| Crystal | Space group | System | Theory | Result | experiment |
|---|---|---|---|---|---|
| TiRhCu2Ni2 | Imm2 | - | HISS | calculated E_gap 0.00 eV | - |
| Ti4GeC2Se | P-6m2, No. 187 | on the lattice of Ti4SnC2Se | PBEsol | calculated E_gap 0.00 eV | - |
| ZrCrSe4 | P2/m, No. 10 | - | rev-vdW-DF2 | formation enthalpy -0.86 eV/atom | - |
| Fe3Ir2PdNi6 | Pmm2 | -1.2% biaxial strain in the (001) plane | HSE06 | N(E) within ~0.4 eV of EF 0.262 states/eV per atom; spin polarisation near the Fermi level 9.61 %; max. atomic spin moment ms 3.562 μB | - |
| C15 PuNi2 | - | - | rMS-RPBEl | spin polarisation near the Fermi level 81.90 %; max. atomic spin moment ms 4.931 μB | - |
| molybdite (MoO3) | - | -0.8% biaxial strain in the (100) plane | DSH | calculated E_gap 3.73 eV | unstrained MoO3 (Pnma): band gap = 2.9 eV (direct) |
| Sc3IrZn2 | I4/mmm | I4/mmm order with 67% unlike pairs | MS1 | N(E) within ~0.4 eV of EF 0.530 states/eV per atom | - |
| ZnIn3AsSe4 | P1, No. 1 | P1 order with 39% unlike pairs | PBEsol | ΔE relative to the P1 ordered structure (50% unlike pairs) 9.596 meV/atom | - |